formula	symmetry	case	method	CBM effective mass [m₀]
cubic F$_6$K$_3$Sc	Fm$\bar{3}$m	constrained to the K$_3$GaF$_6$ lattice	PBEsol	0.57